First-principles data

1T-LiTiS2, As_{S}, 12.5% As by DFT-PBEsol => a-axis length 3.415 Å, c 6.217 Å, average of the 6 shortest interatomic distances from the doping site 2.544 Å, relative variation of the volume per atom 2.224 %
w-BN in P63mc by HSE06@PBE => computed widest band gap in the vicinity of the Fermi level 6.598 eV, computed electronic gap between occupied and empty levels 6.598 eV [experiment: BN (hexagonal, P63/mmc): band gap = 5.97 eV (single crystal)]
RhPb2 in I4/mcm by PET-OMat-S (machine-learned potential) => E_form -0.06 eV atom⁻¹
WSTe in P3m1, V_{W}^0 (site 1 of 4), 36-atom cell, from the pure elements by DFT-PBE (remark: doubtful: it includes the strain energy of another functional's geometry) => formation enthalpy 1.61 eV
CaZnCd2O4 in P-42m by HSEsol => computed energy band gap 2.12 eV
Hf2SSe2Te in P3m1, neutral Te-on-S antisite, under +1.2% of biaxial strain in the (0001) plane (on the ordered crystal's own axes), 24-atom cell by LAK => density of states N(E) averaged over approximately EF ± 0.4 eV 0.115 states/eV per atom
GaAlN2 (010) in Pmc21, 10.9 Å film by PBE+D3(BJ) => electron affinity (EA) 3.50 eV
Pb3Se2Te in C2/c by DFT-PBEsol => cell volume per atom 29.9 A^3/atom
TaWS2Se2 in P-6m2, Bi_{Se}, 1 in 8 by r2SCAN+D3(BJ) => substitution energy 2.37 eV
TaVN2 in P-6m2 by MACE-MPA-0 (machine-learned potential) => C44 57.01 GPa, Poisson's ratio (Voigt–Reuss–Hill average) 0.320, polycrystalline P-wave velocity 6.038 km/s, S-wave velocity of the polycrystalline material 3.109 km/s, ΘD (elastic) 482.1 K
α-quartz SiO2 (0001) in P3121, 9.1 Å film by DFT-r2SCAN => computed energy band gap 4.31 eV [experiment: bulk SiO2 (quartz, P3121): band gap = 9.0 eV (approximate)]
TaVRu2 (110) in P4/mmm, 4.1 Å film by DFT-PBEsol => mean distance to the closest neighbouring atom 2.516 Å, height difference between the highest and lowest nuclei in the film 2.103 Å, minimum interatomic distance 2.476 Å
Fe3PtNi2 (100) in Cmmm, 3.7 Å film by DFT (LDA) => density of states N(E) averaged over approximately EF ± 0.2 eV 1.052 states/eV per atom, spin polarisation of the electronic states near the Fermi level -54.86 %, maximum local spin moment 3.038 Bohr magnetons
BP in P63/mmc, sheet, 2 layers by DFT-HSE06 => computed energy band gap 0.92 eV [experiment: bulk BP (zinc blende, F-43m): band gap = 2.0 eV]
TiWRh2 in P4/mmm, Mo_{W}, 25% Mo by DFT-r2SCAN => a-axis length 2.801 Å, c 7.484 Å, average of the 12 shortest interatomic distances from the doping site 2.759 Å, relative variation of the volume per atom -0.223 %
delafossite AgInO2, P_{O}, 1 in 14 by DFT-PBEsol => computed electronic gap between occupied and empty levels 0.000 eV